Calculated properties

r2SCAN run on MgTiRhGa (F-43m) finished: ⟨V_Bader⟩(Mg) = 5.3 Å3, ⟨V_Bader⟩(Ti) = 11.5 Å3, ⟨V_Bader⟩(Rh) = 24.6 Å3, ⟨V_Bader⟩(Ga) = 18.2 Å3
r2SCAN run on Ba8Ag2Ge (Cm) finished: ⟨V_Bader⟩(Ba) = 47.2 Å3, ⟨V_Bader⟩(Ag) = 55.7 Å3, ⟨V_Bader⟩(Ge) = 52.2 Å3
r2SCAN run on Ni2RuPd (P4/mmm) finished: ⟨V_Bader⟩(Ni) = 10.5 Å3, ⟨V_Bader⟩(Ru) = 13.7 Å3, ⟨V_Bader⟩(Pd) = 14.7 Å3
r2SCAN+rVV10 run on PbMgGeCl6 (P-31c) finished: ⟨V_Bader⟩(Pb) = 24.4 Å3, ⟨V_Bader⟩(Mg) = 5.5 Å3, ⟨V_Bader⟩(Ge) = 16.1 Å3, ⟨V_Bader⟩(Cl) = 31.3 Å3
r2SCAN run on Sc4PdPt2Ag (R-3m) finished: ⟨V_Bader⟩(Sc) = 10.7 Å3, ⟨V_Bader⟩(Pd) = 23.3 Å3, ⟨V_Bader⟩(Pt) = 28.4 Å3, ⟨V_Bader⟩(Ag) = 22.6 Å3
r2SCAN+rVV10 run on Cs2In6Ge3Te14 (P-3m1) finished: ⟨V_Bader⟩(Cs) = 45.3 Å3, ⟨V_Bader⟩(In) = 23.6 Å3, ⟨V_Bader⟩(Ge) = 20.2 Å3, ⟨V_Bader⟩(Te) = 46.3 Å3
r2SCAN run on Eu2CuS3 (Pnma) finished: ⟨V_Bader⟩(Eu) = 18.4 Å3, ⟨V_Bader⟩(Cu) = 12.9 Å3, ⟨V_Bader⟩(S) = 25.6 Å3
r2SCAN+rVV10 run on PdSbSe3 (P21/m) finished: ⟨V_Bader⟩(Pd) = 16.5 Å3, ⟨V_Bader⟩(Sb) = 21.4 Å3, ⟨V_Bader⟩(Se) = 25.9 Å3
r2SCAN+rVV10 run on Sr2Y4Sb3N2 (I4/mmm) finished: ⟨V_Bader⟩(Sr) = 20.6 Å3, ⟨V_Bader⟩(Y) = 15.9 Å3, ⟨V_Bader⟩(Sb) = 47.7 Å3, ⟨V_Bader⟩(N) = 18.9 Å3
r2SCAN run on La2NiRh3Ge4 (P-4m2) finished: ⟨V_Bader⟩(La) = 20.8 Å3, ⟨V_Bader⟩(Ni) = 14.8 Å3, ⟨V_Bader⟩(Rh) = 20.0 Å3, ⟨V_Bader⟩(Ge) = 16.9 Å3
r2SCAN+rVV10 run on Na4LiCe3Se8 (R-3m) finished: ⟨V_Bader⟩(Na) = 9.6 Å3, ⟨V_Bader⟩(Li) = 4.3 Å3, ⟨V_Bader⟩(Ce) = 19.8 Å3, ⟨V_Bader⟩(Se) = 38.7 Å3
r2SCAN run on La4Pt3 (R-3c) finished: ⟨V_Bader⟩(La) = 23.5 Å3, ⟨V_Bader⟩(Pt) = 33.7 Å3
r2SCAN+rVV10 run on C18H14Cl2CoN4 (Pc) finished: ⟨V_Bader⟩(Co) = 11.9 Å3, ⟨V_Bader⟩(C) = 11.2 Å3, ⟨V_Bader⟩(N) = 11.2 Å3, ⟨V_Bader⟩(H) = 6.4 Å3, ⟨V_Bader⟩(Cl) = 35.1 Å3
r2SCAN run on Ca5Ag2Al (I4/mcm) finished: ⟨V_Bader⟩(Ca) = 17.8 Å3, ⟨V_Bader⟩(Ag) = 41.6 Å3, ⟨V_Bader⟩(Al) = 66.7 Å3
r2SCAN run on ZrPd2Si2 (Cmc21) finished: ⟨V_Bader⟩(Zr) = 14.8 Å3, ⟨V_Bader⟩(Pd) = 17.9 Å3, ⟨V_Bader⟩(Si) = 14.2 Å3
r2SCAN+rVV10 run on C17H20O2 (P-1) finished: ⟨V_Bader⟩(C) = 8.9 Å3, ⟨V_Bader⟩(H) = 6.4 Å3, ⟨V_Bader⟩(O) = 15.6 Å3